At the r2SCAN ΔSCF on r2SCAN+rVV10 geometries level, a Pt atom (bonded to 4 C, and to N of the surface) of intact adsorbed Pt(MeCp)Me3 on clean (10-10)-oriented GaN surface (coverage 1.01 × 10¹⁴ cm⁻²) (remark: not checked against measurements; partly dissociated, with a bond stretched by over 18%; at best metastable, as a reacted form is lower; less sure for a transition metal in a compound) shows a core-level Pt 4f7/2 binding-energy shift (relative to Pt bonded to 8 C in gaseous Pt(MeCp)Me3) of -0.32 eV, an initial-state part of the Pt 4f7/2 shift (relative to Pt bonded to 8 C in gaseous Pt(MeCp)Me3) of 1.01 eV and a final-state (screening) part of the Pt 4f7/2 shift (relative to Pt bonded to 8 C in gaseous Pt(MeCp)Me3) of -1.33 eV.